First-principles data

CH2NH2(ads) → CH2(ads) + NH2(ads) on RuAl(100) with Al termination by RPBE//rev-vdW-DF2 (remark: not checked against measurements) -> reaction energy relative to isolated adsorbed species, without coadsorbate interactions -0.19 eV
bond scission of adsorbed CH3NH that gives CH2NH* and H* on nickel (111) by RPBE//rev-vdW-DF2 (remark: not checked against measurements) -> reaction energy relative to isolated adsorbed species, without coadsorbate interactions 0.34 eV
amorphous SiO2 with 4.1 OH/nm², reaction O-SiH(NMe2)2* → O-SiH(NMeCH2)* + HNMe2 (hydrogen transfer between ligands; following O-H* + SiH(NMe2)3 → O-SiH(NMe2)2* + HNMe2; the grafted Si is bonded to one O of the surface), 1.45 nm² cell by r2SCAN+rVV10 (remark: not checked against measurements; one patch of a glass that a learned potential made; other bonds change too) -> ΔE to the non-interacting products (reaction energy) 2.90 eV, ΔEr to the adsorbed product state, prior to desorption 1.44 eV, energy cost of desorbing the gaseous product from the surface 1.46 eV
Ti(HI)NI2* dissociation into TiNI2* and HI* on the N/Ti-terminated TiN(100) surface by r2SCAN+rVV10//rev-vdW-DF2 (remark: this method puts whole depositions too far uphill; a bond is so stretched that an adsorbate may be little more than its pieces) -> reaction energy relative to isolated adsorbed species, without coadsorbate interactions 0.09 eV
amorphous SiOₓ with x = 1.5 (modelled as Si44O66), reaction Si-O + H2O → Si-OH + H-O of one molecule with one Si-O bond, mean over 3 typical bonds by r2SCAN+rVV10 (remark: this method missed its lab check on reaction energies; the glass is a bond-switching model; at some sites the attacked bond doesn't fully break) -> ΔE_rxn (vs. free molecule + empty glass, negative = favourable) 0.46 eV
amorphous Si3N4 with surface densities of 4.3 NH2 and 4.3 NH per nm², reaction N-H* + AlMe2(OiPr) → N-AlMe2* + iPrOH (AlMe2(OiPr) = isopropoxodimethylaluminium), 1.16 nm² cell by ωB97M-V//r2SCAN+rVV10 (remark: not checked against measurements; its edge-sharing tetrahedra may be unusually reactive; one patch of a glass that a learned potential made; the slab has a lower form) -> ΔEr for forming the adsorbed products from the non-interacting reactants -1.60 eV, reaction energy to the fully separated products, referenced to the separated reactants -0.74 eV, reaction energy for desorption of the gaseous product 0.86 eV
clean tungsten (110) surface, reaction Ru(EtCp)(dmpd) → Ru(dmpd)* + EtCp* (Ru(EtCp)(dmpd) = (2,4-dimethylpentadienyl)(ethylcyclopentadienyl)ruthenium), 1.13 nm² cell by RPBE//r2SCAN+rVV10 (remark: not checked against measurements) -> energy of the adsorbed products relative to the separated reactants, with surface annealing -1.31 eV
reaction cyclo[CCHCHCHCH]* → cyclo[CCCHCHCH]* + H* on Ni/Si-terminated NiSi(111) precovered with 13.0 Si per nm², 1.16 nm² cell by RPBE//rev-vdW-DF2 (remark: not checked against measurements) -> reaction energy relative to isolated adsorbed species, without coadsorbate interactions -0.40 eV
the reaction SiH3CH3* → SiH2CH3* + H* on Si-terminated tetragonal WSi2(112) by rev-vdW-DF2 (remark: not checked against measurements) -> reaction energy relative to isolated adsorbed species, without coadsorbate interactions -1.17 eV
splitting of chemisorbed SiH4 into adsorbed SiH3 and a hydrogen adatom on Si-terminated NiSi2(111) by r2SCAN+rVV10//rev-vdW-DF2 (remark: not checked against measurements) -> reaction energy relative to isolated adsorbed species, without coadsorbate interactions -0.96 eV
amorphous TiO2 with 4.1 OH/nm², reaction O-H* + Hf(NMe2)4 → O-Hf(NMe2)3* + HNMe2 (Hf(NMe2)4 = tetrakis(dimethylamido)hafnium) at a full inhibitor layer of bis(dimethylamino)dimethylsilane (bound by SiMe2(NMe2)2 + H* → SiC4H12N* + C2H7N; 2.0 per nm²), less one molecule per cell,, 1.46 nm² cell by HSE06-D3(BJ)//r2SCAN+rVV10 (remark: not checked against measurements; one patch of a glass that a learned potential made) -> ΔEr for forming the adsorbed products from the non-interacting reactants -2.09 eV, reaction energy to the fully separated products, referenced to the separated reactants -1.57 eV
bond-breaking step HCOOH* → CHOH* + O* on chlorine-precovered rhodium (111), 6.0 Cl nm⁻², 1.01 nm² cell by rev-vdW-DF2 (remark: not checked against measurements) -> reaction energy relative to isolated adsorbed species, without coadsorbate interactions 0.82 eV